Compound & Case & Method & Remark & Electronic energy of the quintet relative to the triplet [eV] \\
\hline
gaseous Nb(NMe2)2⁻ & triplet, anion of: bis(dimethylamido)niobium & B2GP-PLYP-D3(BJ)//ωB97X-D3(BJ) & spin-contaminated & 0.20 \\
gaseous V(OiPr)2⁻ & triplet, anion of: diisopropoxovanadium & PBE0-D3(BJ)//ωB97X-D3(BJ) & - & 0.20 \\
gaseous MnCp2⁺ & triplet, cation of: bis(cyclopentadienyl)manganese & B2GP-PLYP-D3(BJ)//ωB97X-D3(BJ) & - & 0.80 \\
gaseous Mo(iPrCp)⁺ & triplet, rearranged, cation of: (isopropylcyclopentadienyl)molybdenum & ωB97M-V//ωB97X-D3(BJ) & - & 0.23 \\
gaseous MoOF⁻ & triplet, anion of: fluorooxomolybdenum & r2SCAN-D4//ωB97X-D3(BJ) & - & 0.12 \\
gaseous MoO(Me-amd)⁻ & triplet, anion of: (N,N'-dimethylacetamidinato)oxomolybdenum & r2SCAN-D4//ωB97X-D3(BJ) & a ground state's spin is unsure & 0.06 \\
gaseous MoMe(CO)2⁺ & triplet, cation of: dicarbonyl(methyl)molybdenum & ωB97M-V//ωB97X-D3(BJ) & - & 0.23 \\
gaseous Mo(CO)(PH3) & name: carbonyl(phosphine)molybdenum & r2SCAN-D4//ωB97X-D3(BJ) & a ground state's spin is unsure; the neutral has a lower form & 0.09 \\
gaseous Ru(NH2)2 & name: diamidoruthenium & r2SCAN-D4//ωB97X-D3(BJ) & a ground state's spin is unsure & 0.13 \\
gaseous ZrCp⁻ & triplet, anion of: (cyclopentadienyl)zirconium & B2GP-PLYP-D3(BJ)//ωB97X-D3(BJ) & - & 0.31 \\
gaseous OsCl3⁺ & triplet, cation of: osmium trichloride & B2GP-PLYP-D3(BJ)//ωB97X-D3(BJ) & - & 0.59 \\
gaseous RuS2 & name: ruthenium disulfide & ωB97M-V//ωB97X-D3(BJ) & a ground state's spin is unsure & 0.10 \\
gaseous WCpH2⁻ & triplet, anion of: (cyclopentadienyl)dihydridotungsten & B2GP-PLYP-D3(BJ)//ωB97X-D3(BJ) & - & 0.30 \\
gaseous CoF & name: cobalt monofluoride & ωB97M-V//ωB97X-D3(BJ) & a ground state's spin is unsure; spin-contaminated & 0.32 \\